{"formula": "AlNi8", "sg": "#139", "xc": "LDA", "D(E) averaged from about 0.2 eV below to about 0.2 eV above EF [states/eV per atom]": 1.583, "spin polarisation in the vicinity of the Fermi level [%]": -38.44, "largest local magnetic moment (spin contribution) [Bohr magnetons]": 0.290}